Simulation summary

ordered Ge0.125Si0.875 in Pmm2, no. 25, +1.5% shear strain between [100] and [010]
functional: Tersoff (force field)
lowest zone-center optical phonon frequency (negative if imaginary): 136.8 cm⁻¹

wurtzite gallium phosphide
functional: GGA-PBEsol
lowest zone-center optical phonon frequency (negative if imaginary): 73.20 cm⁻¹

PtNbS2Se2 in P3m1
functional: GFN1-xTB (tight binding)
remark: doubtful: it relaxed to a cell whose proportions differ from the given one's by over 8%
lowest zone-center optical phonon frequency (negative if imaginary): -86.23 cm⁻¹

As1 F1 Pt1, 2D slab, +1.5% uniaxial strain in its plane, at right angles to a shortest lattice vector
functional: PET-OMat-S (machine-learned potential)
lowest zone-center optical phonon frequency (negative if imaginary): 154.7 cm⁻¹

Ag1 I1 O4 in I-42m, no. 121, -0.5% biaxial strain in the (001) plane
functional: PBE+D3(BJ)
lowest zone-center optical phonon frequency (negative if imaginary): 71.86 cm⁻¹

As1 Ga4 P1 Sb2 in I-4, no. 82
functional: DFT-LDA
lowest zone-center optical phonon frequency (negative if imaginary): 65.30 cm⁻¹

tetrataenite (NiFe), +1% biaxial strain in the (001) plane
functional: GGA-PBEsol
lowest zone-center optical phonon frequency (negative if imaginary): 213.7 cm⁻¹

C1 N1 Nb1 Ta1 in P4/mmm, no. 123
functional: PET-OMAD-S (machine-learned potential)
lowest zone-center optical phonon frequency (negative if imaginary): -122.4 cm⁻¹

CoNi3Ge2Si2 in Pm
functional: MACE-MPA-0 (machine-learned potential)
lowest zone-center optical phonon frequency (negative if imaginary): 122.8 cm⁻¹

wurtzite lithium chloride
functional: GGA-PBE
lowest zone-center optical phonon frequency (negative if imaginary): 74.86 cm⁻¹
average electronic part of the relative permittivity: 2.447
polarization-averaged long-wavelength refractive index: 1.564
double refraction (ne − no): 0.006
measured: LiCl (Fm-3m): electronic permittivity = 2.7 (table mostly at 300 K); LiCl (rocksalt, Fm-3m): refractive index = 1.66 (single crystal)

ordered Cd0.5Zn0.5O in P3m1, no. 156, +2.4% biaxial strain in the (0001) plane
functional: GGA-PBEsol
lowest zone-center optical phonon frequency (negative if imaginary): 68.26 cm⁻¹

ordered Hf0.5Zr0.5O2 in P-4m2, no. 115
functional: SevenNet-l3i5 (machine-learned potential)
lowest zone-center optical phonon frequency (negative if imaginary): 37.39 cm⁻¹